Calculations on Mo(CO)5/Mo(111) with rev-vdW-DF2 (remark: this method missed its lab check; some starts fell apart, so it may be short-lived) yield a formation energy relative to Mo(s), CH4(g), H2O(g) and H2(g) of 5.22 eV.

Calculations on chemical (antisite) disorder in niobium trialuminide [I4/mmm, tetragonal] (D0₂₂-type, Bragg-Williams order parameter 0.75, ordered: 1, random: 0) with PBEsol yield a density ρ of 4.50 g/cm^3 and a volume change relative to the perfect crystal with the same number of lattice sites (uncertainty at least 0.5 percentage points) of 2.3 %.

Calculations on the K + Ge system (two neutral atoms in free space) (lowest state found, E(AB) − E(A) − E(B)) with scalar-relativistic CCSD(T) (remark: not checked against measurements) yield an interaction potential at an internuclear distance of 1.1 Å of 71.54 eV, an interaction potential at an internuclear distance of 1.2 Å of 48.21 eV, an interaction potential at an internuclear distance of 1.3 Å of 32.67 eV, an interaction potential at an internuclear distance of 1.4 Å of 22.38 eV, an interaction potential at an internuclear distance of 1.5 Å of 15.53 eV and an interaction potential at an internuclear distance of 1.6 Å of 10.92 eV.

Calculations on interstitial H near the interface of HfO2 on In-terminated InP(001) (1.5 Å into the InP from interface 2, the lower cation-terminated (001) face of InP against HfO2, bonded to 1 P at charge +1, bonded to 1 P at charge -1) with HSE06 (remark: one site in one model; a charge may be bound only by the small cell; this method missed its lab check) yield an A_iso(115In) of the atom with the highest spin population, q = 0 of 4214.6 MHz.

With LDA, we obtain for a bilayer of α-In2Se3 (fourfold side up) on α-In2Se3 (fourfold side down) midway between AbBcA BaCcB and AbBcA CbAaC stacking (stacking order: bottom → top, anions: uppercase, doping: symmetric dual gate, carrier temperature: 300 K, geometry: fixed) (remark: not checked against measurements) an electronic free energy relative to AbBcA BaCcB stacking with 3×10¹³ holes per cm² of 25.59 meV per unit cell, an electronic free energy relative to AbBcA BaCcB stacking with 1×10¹³ holes per cm² of 25.40 meV per unit cell, an electronic free energy relative to AbBcA BaCcB stacking with 0.3×10¹³ holes per cm² of 25.27 meV per unit cell, an electronic free energy relative to AbBcA BaCcB stacking with no carriers of 25.21 meV per unit cell, an electronic free energy relative to AbBcA BaCcB stacking with 0.3×10¹³ electrons per cm² of 25.22 meV per unit cell and an electronic free energy relative to AbBcA BaCcB stacking with 1×10¹³ electrons per cm² of 25.18 meV per unit cell.

Calculations on the reaction CH3CC* → CH2CC* + H* on Si-terminated MnP-type RhSi(011) (axes b < a < c) with r2SCAN+rVV10//rev-vdW-DF2 (remark: the same calculation in rev-vdW-DF2 missed its lab check) yield an activation energy (Ea) relative to the adsorbed reactant state of 1.96 eV.

With transition-state theory on HSE06-D3(BJ)//r2SCAN+rVV10 with a CCSD(T) cluster correction, we obtain for the etch step (*N)2SiF2 + HF(g) + H2O(g) → (*N)SiF3 + *NH + H2O(g) (HF breaking the Si-N back bond, with H2O as the proton's relay; once the site has reacted with 1 HF) on a-Si3N4 (NH2 areal density = 4.3 nm⁻², NH areal density = 4.3 nm⁻²) (Si site with initial bond lengths Si-F 1.59, 1.61 Å and Si-N 1.73, 1.75 Å, breaking the 1.73 Å bond, 1.16 nm² cell) (remark: r2SCAN+rVV10 missed its lab check on barriers; its edge-sharing tetrahedra may be unusually reactive; one patch of a glass that a learned potential made; one site of one small amorphous model; the surface is metastable, as it has a lower form) a log10 k (k in s⁻¹, reaction from the adsorbed state, 25 °C) of -13.2, a log10 k (k in s⁻¹, reaction from the adsorbed state, 250 °C) of -2.7 and a log10 k (k in s⁻¹, reaction from the adsorbed state, 600 °C) of 2.9.

Calculations on an extra H atom in amorphous Ta4N5 (mean over cells, no tunneling) with r2SCAN + harmonic transition-state theory (remark: not checked against measurements; for H in metallic glasses such barriers are mostly above the measured ones; a learned potential made the glass; may be off by several orders of magnitude) yield a decimal logarithm of diffusivity D in m²·s⁻¹ at T = 25 °C of -37.0, a decimal logarithm of diffusivity D in m²·s⁻¹ at T = 100 °C of -30.8 and a decimal logarithm of diffusivity D in m²·s⁻¹ at T = 400 °C of -19.9.

Calculations on the reaction [C4H7O]* + Mo(NtBu)2(NMe2)2 → NMe2* + [C4H7O]Mo(NtBu)2(NMe2)* (Mo(NtBu)2(NMe2)2 = bis(tert-butylimido)bis(dimethylamido)molybdenum) at a full inhibitor layer of butanal (bound by butanal → C4H7O* + ½ H2; 4.0 per nm²), less one molecule per cell, on bare W(110) surface (supercell area 1.48 nm², p_gas = 10 Pa) with transition-state theory on rev-vdW-DF2//r2SCAN+rVV10 (remark: not checked against measurements; an unconfirmed saddle; its electronic state is in doubt; the product can fall back, so it assumes a further step that takes 1 s; with estimated vibrations) yield a base-10 logarithm of the per-site net rate in s⁻¹ at 150 °C, assuming no competing reactions of -20.6, a base-10 logarithm of the per-site net rate in s⁻¹ at 250 °C, assuming no competing reactions of -18.4 and a base-10 logarithm of the per-site net rate in s⁻¹ at 350 °C, assuming no competing reactions of -18.4.

Calculations on the reaction MoO2Cl2 → MoO2Cl* + Cl* at a full inhibitor layer of acetylacetone (enol) (bound by Hacac → C5H7O2* + ½ H2; 2.5 per nm²) on bare Ru(0001) surface (1.57 nm² supercell) with optB88-vdW//r2SCAN+rVV10 (remark: not checked against measurements; the top may be a constrained point on the way into the layer) yield a transition-state level, with the zero of energy at the separated reactants of -0.57 eV.

Calculations on CH2C(CH2)NH2 on β-Mo2N(001) with both Mo and N atoms in the terminating layer with rev-vdW-DF2 (remark: this method missed its lab check; the program warned about an electronic state) yield a formation energy relative to CH4(g), NH3(g) and H2(g) of 1.10 eV.

Calculations on an O atom (neighbours Ga at 1.85 Å (which has 4 O), Zn at 1.90 Å (4 O), In at 2.22 Å (4 O), In at 2.32 Å (6 O); 3.49 Å from the defect) at an O vacancy holding one H (charge +1; as H on metal; the missing O was bonded to 1 In and 2 Ga; nearest metals In at 1.9 Å, Ga at 2.4 Å, Ga at 2.7 Å, Zn at 3.2 Å and Zn at 3.3 Å) in amorphous multicomponent oxide with In, Ga and Zn cations in a mole ratio of 2:1:1 with r2SCAN ΔSCF (remark: not checked against measurements; a learned potential made the glass; without the cell's charged background, about 0.2 eV higher per unit of positive charge) yield an O 1s chemical shift in binding energy, referenced to the average of all O sites in the defect-free film of 0.01 eV.

With ωB97X-D3(BJ), we obtain for the product complex for MoOF4 + SiCl(OSiH3)3 → MoOClF3 + SiF(OSiH3)3 in the gas phase (singlet; second reactant: a molecular model of a chloride; surface modeled: silica) a S − ΣS(free reactants) at 298 K, 1 bar of -183.5 J/(mol K) and a Hirshfeld charge of the first reactant fragment of -0.01 e.

Calculations on fluorine replacing carbon in 4H-carborundum (4H stacking, hexagonal C position, Q = -1, F relaxed off-centre, free-carrier scattering not included, N_def = 1·10²⁰ cm⁻³, orientation-averaged) with r2SCAN + T-matrix and Boltzmann transport (remark: this method missed its lab check on dopants that give free carriers) yield a lattice thermal conductivity κL at 300 K in the mass-only approximation for defect scattering of 416 W/m-K.

With r2SCAN+rVV10, we obtain for (001)-oriented polar orthorhombic Hf0.5Zr0.5O2 (space group Pca2_1) between short-circuited boron-terminated TiB2(0001) electrodes (8 cation planes thick, ordered alloy, AlB2-type TiB2 strained to fit the film, abrupt single-domain model, polarization counted from cubic fluorite, at the interface that the polarization points away from) (remark: not checked against measurements) a surface density of contacts between the film's Hf and the electrode's B of 12.6 per nm², a shortest contact distance between film Hf and electrode B atoms of 2.67 Å and an interatomic distance averaged over Hf(film)···B(electrode) contacts of 2.94 Å.

With r2SCAN, we obtain for a Ga atom (with a share of the trapped electrons; neighbours O at 1.82, 1.87 and 1.93 Å; nearest metal Ga at 2.34 Å; 4.9 Å from the defect) at interstitial H (charge -1; as a hydroxyl; nearest metals Ga at 2.4 Å, Zn at 2.5 Å, Zn at 2.6 Å, Zn at 2.7 Å and Ga at 2.9 Å) in amorphous multicomponent oxide with In, Ga and Zn cations in a mole ratio of 1:3:6 (remark: not checked against measurements; a learned potential made the glass; metals trap two of the electrons, and in HSE06 such forms are almost never as stable as charge +1; includes a lasting rearrangement of the glass; without the cell's charged background, about 0.2 eV higher per unit of positive charge; with the core hole its sign may differ) an initial-state ΔBE(Ga 1s) vs. the Ga mean in the defect-free film of -0.14 eV and a change in the atom's initial-state Ga 1s binding energy on introducing the defect of -0.17 eV.

Calculations on a Wulff-shaped particle of cubic (Fm-3m) HfO2 (bare, from bulk and surface energies alone) with one-shot HSE06 on r2SCAN+rVV10 orbitals and geometries (remark: the same calculation in r2SCAN+rVV10 missed its lab check; rests on films that keep their phase only while their symmetry is held; rough under about 2 nm) yield an equivalent sphere diameter below which it is more stable than the monoclinic (P21/c) phase (at that phase's density) of 1.7 nm.

With HSE06-D3(BJ)//r2SCAN+rVV10, we obtain for the reaction Zn* + MoF6(g) → [1 Mo in Zn's place, with 4 F adsorbed]* + ZnF2(g) at a top Zn atom (originally bonded to 3 O) on bare wurtzite ZnO(10-10) (1.34 nm² cell) (remark: not checked against measurements) a reaction energy ΔE of the surface conversion of -1.63 eV.

Calculations on Sb-for-Si substitution at the Σ11 (113)[1-10] symmetric tilt grain boundary in cubic fluorite-type NiSi2 (replacing Si at the most open boundary site, coverage of one solute atom per 0.72 nm²) with r2SCAN (remark: not checked against measurements) yield a solute binding energy relative to a substitutional site in bulk NiSi2, negative if bound of -0.85 eV.

With ωB97M-V//ωB97X-D3(BJ), we obtain for gaseous Ta(tBu)F3 (name: (tert-butyl)trifluorotantalum) (remark: not checked against measurements) an adiabatic ionization energy (rearranged cation) of 6.51 eV.

With r2SCAN, we obtain for gallium replacing silicon in zinc-blende Si0.5Ge0.5 [F-43m, cubic] (alloy with ordered site occupancies, energetically preferred defect structure taken separately for each charge) (remark: not checked against measurements) a principal value of the isotropic elastic dipole tensor, P, for q = -1 and EF = E_VBM (positive = expansive) of 1.6 eV.

Calculations on gaseous HfCp2F2 (name: bis(cyclopentadienyl)difluorohafnium) with B2GP-PLYP-D3(BJ)//ωB97X-D3(BJ) (remark: not checked against measurements; more diffuse functions might bind the anion more; the ion is at best metastable) yield an anion VDE of 0.15 eV.

With PBE0-D3(BJ)//ωB97X-D3(BJ), we obtain for an intermediate of the gas-phase ligand exchange Cu(P(CH3)3)(acac) + AlH3 → CuH(P(CH3)3) + AlH2(acac) (singlet, with both the old and the new bonds; acac: acetylacetonate) (remark: not checked against measurements) a ΔH(298 K) relative to separated reactants of -166.3 kJ/mol.

Calculations on the He + Y system (two neutral atoms in free space) (lowest state found, E(AB) − E(A) − E(B)) with scalar-relativistic ωB97M-V (remark: not checked against measurements) yield an interaction potential at an internuclear distance of 0.7 Å of 77.55 eV, an interaction potential at an internuclear distance of 0.8 Å of 50.49 eV, an interaction potential at an internuclear distance of 0.9 Å of 33.99 eV, an interaction potential at an internuclear distance of 1 Å of 23.23 eV, an interaction potential at an internuclear distance of 1.1 Å of 15.90 eV and an interaction potential at an internuclear distance of 1.2 Å of 10.82 eV.